DFT results

Crystal; Symmetry; System; Functional; Result
alpha-mercuric sulfide; -; hydrogen interstitial defect; the study of a defect (r²SCAN+rVV10, against HSE06's band edges); "defect formation energy E_f (EF at midgap, most favorable chemical potentials) 1.03 eV; E_f(H_i⁺, EF = E_VBM) -0.07 eV"
Y3GaS6; Cmc2_1; phosphorus replacing sulfur; the study of a defect (r²SCAN, against HSE06's band edges); defect formation energy E_f (EF at midgap, most favorable chemical potentials) 1.39 eV
BaAc2Al2TiO9; Cmmm; silver interstitial defect; the study of a defect (r²SCAN, against HSE06's band edges); "defect formation energy E_f (EF at midgap, most favorable chemical potentials) 6.95 eV; interstitial incorporation energy of silver from its elemental phase, with the Fermi level at the centre of the band gap 6.95 eV"
Sc2WO6; P321; interstitial Cl; the study of a defect (r²SCAN, against HSE06's band edges); "defect formation energy E_f (EF at midgap, most favorable chemical potentials) 4.42 eV; interstitial incorporation energy of chlorine from its elemental phase, with the Fermi level at the centre of the band gap 3.22 eV"